Simulation summary

CsKTa2Se6 [Cm], start: HSE06 by G₀W₀@HSE06 -> lowest direct HSE06+G0W0 bandgap 0.80 eV, smallest vertical gap relative to the band gap E_g, both from HSE06-based G₀W₀ 0.00 eV